DFT results

compound	space group	case	method	remark	result
the aqueous cleavage of the Si-O bond of SiH2(OSiH3)-OSiH3 (a cluster model of hydrogen silsesquioxane) by water	-	3 further explicit waters, in pure water, associative path	ωB97M-V/SMD//B3LYP-D4	this method missed its lab check	Gibbs energy of the reactant complex relative to the separated reactants (25 °C) 26.7 kJ/mol; Gibbs energy of the first intermediate relative to the separated reactants (adduct, 25 °C) 44.8 kJ/mol; Gibbs energy of the second transition state relative to the separated reactants (H transfer, 25 °C) 76.1 kJ/mol; Gibbs energy of the second intermediate relative to the separated reactants (adduct, 25 °C) 74.5 kJ/mol; Gibbs energy of the product complex relative to the separated reactants (25 °C) 31.0 kJ/mol
oxygen vacancy with incorporated nitrogen near the interface of amorphous SiO2 on amorphous InGaZnO4, model 2	-	6.6 Å into the a-InGaZnO4 from interface 1	DFT-r2SCAN	one site in one model; a metastable level in HSE06; the glass itself may hold the carrier; includes a wider rearrangement of the stack; an unsure charge correction; the same calculation in HSE06 missed its lab check	transition level above valence band of amorphous InGaZnO4 (+4/+3) 1.33 eV; transition level above valence band of amorphous InGaZnO4 (+3/+2) 0.79 eV
atomic N adsorbed on Si(111), with one CH3 on each top Si atom	-	0.87 adsorbates per nm²	ωB97M-V//r2SCAN+rVV10	not checked against measurements; a bond of the surface opens	adsorption energy (negative if bound) -3.74 eV; adsorption energy (against half a free N2 molecule) 1.27 eV
isolated neutral Al–Mn atom pair	-	lowest-lying state found, classical elastic scattering, repulsive part of the interaction, vs. relative kinetic energy	scalar-relativistic r2SCAN	not checked against measurements	momentum-transfer cross section (at 100 eV) 2.97 Å²; momentum-transfer cross section (at 300 eV) 1.73 Å²; momentum-transfer cross section (at 1000 eV) 0.789 Å²; momentum-transfer cross section (at 3000 eV) 0.359 Å²
gaseous Si(NMe2)(OMe)	-	name: (dimethylamido)(methoxo)silicon	ωB97M-V without VV10//ωB97X-D3(BJ)	not checked against measurements	mean static electronic polarizability 12.5 Å³
rutile TiO2 with 2 Y for Ti and 2 interstitial Li in 8 formula units	-	lowest arrangement found, stress-free, space group Ima2	r2SCAN+rVV10	not checked against measurements	share of O in the valence band edge 0.98; share of Ti in the conduction band edge 0.93; share of O in the conduction band edge 0.05
pristine Co(0001)	-	reaction Hf(NMe2)4 → C8H23HfN4* + H* (by C-H scission; Hf(NMe2)4 = tetrakis(dimethylamido)hafnium) at a full inhibitor layer of 3-hexyne (bound by hexyne → C6H9* + ½ H2; 3.4 per nm²), 10 Pa gas pressure, 1.47 nm² cell	transition-state theory on rev-vdW-DF2//r2SCAN+rVV10	not checked against measurements; a higher saddle may lie on the way; with estimated vibrations	Arrhenius activation energy of the reaction from the adsorbed state (250 °C) 2.24 eV; log10 of the rate constant of the reaction from the adsorbed state in s⁻¹ (250 °C) -11.7; log10 of the reaction probability per collision (250 °C) -25.6
process PbCl4(g) + e⁻ → PbCl3(g) + Cl⁺(g) + 2e⁻	-	-	CCSD(T)//ωB97X-D3(BJ)	not checked against measurements	thermochemical threshold energy at 0 K 15.48 eV
phosphosilicate glass (PSG) with P:Si = 1:8 (Si32P4O74 model)	-	one H2 molecule, single-cell bottleneck in a ring containing 7 silicon, 1 phosphorus and 8 oxygen atoms, center-to-nearest-atom distance 2.16 Å in the pristine glass, closest approach 2.18 Å between H and O	transition-state theory on r2SCAN+rVV10	not checked against measurements; the glass is a bond-switching model; uncertain by an order of magnitude or more; a real film may be far more permeable	log10 of the permeability in mol/(m s Pa) (that cell's, dilute gas, 25 °C) -20.7; log10 of the permeability in mol/(m s Pa) (that cell's, dilute gas, 200 °C) -17.9; log10 of the permeability in mol/(m s Pa) (that cell's, dilute gas, 400 °C) -16.5; log10 of the permeability in mol/(m s Pa) (that cell's, dilute gas, 900 °C) -14.9
Si–N bond rupture upon HF attack on the silicon nitride model compound Si(NH2)2(OH)-NH2 in aqueous media	-	associative attack at 1 molar etchant, with 3 more water molecules included explicitly	ωB97M-V/C-PCM//B3LYP-D4	this method missed its lab check; ωB97M-V's Si-N barriers are far below those from measured etch rates	Gibbs energy barrier at 25 °C (largest rise from the reactants or any minimum reached first) 28.8 kJ/mol; log10 of the Eyring rate per bond in s⁻¹ (25 °C, 1 mol/L of etchant) 7.7
(0001)-oriented hexagonal La2O3 with a hydroxyl-terminated surface carrying 10.0 OH sites per nm²	-	butanethiol adsorbed, 10 Pa gas pressure, 1.20 nm² cell	transition-state theory on r2SCAN+rVV10	not checked against measurements; includes a rearrangement of the surface; the slab has a lower form; the surface has many forms, and lower ones may exist	log10 of the equilibrium fractional coverage by the intact molecule, ignoring reactions (250 °C) -6.1
CoSi2 (cobalt disilicide)	Fm-3m, cubic	fluorite lattice, pulled along [100], free to deform laterally and in shear	DFT-r2SCAN	run without spin, though a magnetic state lies lower at the highest stress; past the first instability in r2SCAN	distance between the Si-Si neighbours that the load stretches most (at 15% tensile strain) 3.055 Å; distance between the Si-Si neighbours that the load stretches most (at 17.5% tensile strain) 3.121 Å; distance between the Si-Si neighbours that the load stretches most (at 20% tensile strain) 3.188 Å; distance between the Si-Si neighbours that the load stretches most (at 22.5% tensile strain) 3.254 Å; distance between the Si-Si neighbours that the load stretches most (at 25% tensile strain) 3.320 Å; distance between the Si-Si neighbours that the load stretches most (at 27.5% tensile strain) 3.387 Å
polar orthorhombic (Pca21) Hf0.5Zr0.5O2 with Lu on 6.25% of the cation sites and Ta on 6.25% of the cation sites	-	stress-free, one quasi-random Hf14Zr14Lu2Ta2O64 cell, uniform polarization reversal with oxygen crossing the cation planes, through Pbcm	HSE06 on r2SCAN+rVV10 geometries	-	calculated band gap (at the transition state) 5.24 eV
C (carbon)	Fd-3m, cubic	substitutional Cl impurity (Cl_{C}), charge state -1, 2 unpaired electrons, free-carrier scattering neglected, defect concentration 1 × 10²⁰ cm⁻³	HSE06 (partly with r2SCAN force constants) + T-matrix and Boltzmann transport	the same calculation in r2SCAN missed its lab check on dopants that give free carriers; leaves out scattering by the defect's spin or reorientation; from a small supercell, whose images affect the defect strongly	lattice thermal conductivity at 300 K (free paths limited by boundaries to 20 nm) 59.8 W/(m K); lattice thermal conductivity at 300 K (free paths limited by boundaries to 100 nm) 147 W/(m K); lattice thermal conductivity at 300 K (free paths limited by boundaries to 1000 nm) 277 W/(m K)
Ba-doped SrTiO3 perovskite (3 Ba replacing Sr per 4 f.u.)	-	lowest arrangement found, (111) film at 0% biaxial strain, space group Pm	HSE06 on r2SCAN+rVV10 geometries	not checked against measurements; for one orientation of the dopants	calculated band gap 3.71 eV
amorphous In-Ga-Zn-O (In:Ga:Zn = 5:1:6)	-	O atom (bonded to 1 In, 2 Ga and 1 Zn; to 2 Ga and 1 Zn without the defect; 3.98 Å from the defect) at an O vacancy holding two H (charge +2; as one H on metal and a hydroxyl; the missing O was bonded to 3 In; nearest metals In at 2.0 Å, In at 2.3 Å, In at 2.6 Å, In at 2.9 Å and In at 3.3 Å)	DFT-r2SCAN	such values missed their lab check; a learned potential made the glass	quadrupole coupling C_Q of ¹⁷O 4.45 MHz; field-gradient asymmetry η 0.16